DFT results

bare Ir(111), surface Ir atom (bonded to H and 9 Ir, and to Si of the adsorbate; 0.2 Å above the adsorbate-free surface's top heavy atom; one of 4 alike) beside reacted Si2H6 (split into H2Si2 (on Ir) and 4 × H (on Ir)), coverage 0.98 per nm² by PBEsol ΔSCF on r2SCAN+rVV10 geometries (remark: its lab check passed, but had no case like this; other products may be lower) => Ir 4f7/2 binding energy (referenced to the Fermi level, calibrated to one measured line) 60.70 eV, Ir 4f7/2 relative binding energy (substrate line set to zero) -0.11 eV